crystal	system	theory	remark	work function change upon coating (vacuum level shift, no band bending) [eV]
bare tetragonal SrTiO3(001), SrO-ended	ordered monolayer of the carboxylic acid C5H10O2 (R-COOH → RCOO* + H*, R = butyl, H* on a surface anion), molecular coverage 4.95 nm⁻², 3 per periodic cell	optB88-vdW on rev-vdW-DF2 geometries	this kind of calculation missed its lab check; such changes were mostly too negative	1.79
hydroxyl-covered (0001) plane of α-phase Al2O3 with 15.3 × 10¹⁴ bridging OH groups per cm²	ordered monolayer of the silanetriol C11H27NO3Si (O-H* + R-Si(OH)3 → O-Si(OH)2R* + H2O, R = 11-aminoundecyl), molecular coverage 3.41 nm⁻², 2 per periodic cell	optB88-vdW on rev-vdW-DF2 geometries	this kind of calculation missed its lab check; such changes were mostly too negative; the silanes aren't cross-linked	1.01